Calculated properties

crystal	system	theory	remark	result
S in place of Ge or Si at the interface of SiO2 on Si0.75Ge0.25(001)	0.83×10¹⁴ per cm²	r2SCAN meta-GGA	another sort of site lies lower; an idealized interface; this method failed its lab check	interfacial segregation energy relative to bulk Si0.75Ge0.25 -0.43 eV; ΔV_dopant (electron energy, SiO2 − Si0.75Ge0.25) -0.31 eV
AlN on (0001) GaN with Se substitution for N at the interface	areal density 2.85 × 10¹⁴ cm⁻²	HSE06 hybrid DFT	-	interfacial segregation energy relative to bulk GaN 0.00 eV; interfacial segregation energy relative to bulk AlN -0.74 eV; partition energy E_part (in AlN − in GaN) 0.74 eV
Si-for-Ga substitution at the Pt/GaAs interface, Pt(001) on GaAs(001)	areal density 0.78 × 10¹⁴ cm⁻²	r2SCAN meta-GGA	the reference site may not be converged; an idealized interface; this method failed its lab check on Si and Ge	interfacial segregation energy relative to bulk GaAs -1.67 eV
Te_Si at the C49-TiSi2(021)/Si(110) interface	areal density 1.19 × 10¹⁴ cm⁻²	r2SCAN meta-GGA	the contact is strongly strained; the reference site may not be converged; an idealized interface; this method failed its lab check	E_seg (from bulk Si) -2.46 eV; segregation energy referenced to the C49-TiSi2 interior (negative favours the interface) -2.00 eV; E_seg(from bulk Si) − E_seg(from bulk C49-TiSi2) -0.45 eV